With HSE06 on r2SCAN geometries, we obtain for an O atom (of a hydroxyl; neighbours Zn at 1.96 Å (which has 5 O), Zn at 2.11 Å (5 O), In at 2.26 Å (5 O); H at 0.974 Å; 0.97 Å from the defect) at interstitial H (charge +1; as a hydroxyl; nearest metals Zn at 2.3 Å, Zn at 2.4 Å, In at 2.5 Å, Ga at 2.7 Å and Ga at 3.4 Å) in amorphous InGaZnO4 of low density (5.53 g/cm³) (remark: such values missed their lab check; a learned potential made the glass) a ¹⁷O quadrupole coupling constant (C_Q) of -5.00 MHz and an EFG asymmetry parameter η of 0.51.
Calculations on a short-circuited metal-ferroelectric-metal capacitor of P4mm BaTiO$_3$(001) with SrO-terminated SrRuO$_3$(001) as the metal (17 cation layers, TiO$_2$-terminated, -2.2% biaxial strain, cubic perovskite SrRuO$_3$ strained to match the film, abrupt interfaces, single domain, layers numbered from the interface the polarization points away from) with r2SCAN+rVV10 (remark: not checked against measurements) yield an avg. cation Bader charge, cation plane no. 7 of 2.28 e, an avg. cation Bader charge, cation plane no. 8 of 1.56 e, an avg. cation Bader charge, cation plane no. 9 of 2.28 e, an avg. cation Bader charge, cation plane no. 10 of 1.56 e, an avg. cation Bader charge, cation plane no. 11 of 2.28 e and an avg. cation Bader charge, cation plane no. 12 of 1.56 e.